Simulation summary

Gd2Tl intermetallic in P6_3/mmc by r²SCAN → magnetic moment 0.00 μB per atom
silver scandium selenide AgScSe2 in P-3m1 by HSEsol → magnetic moment 0.00 μB per atom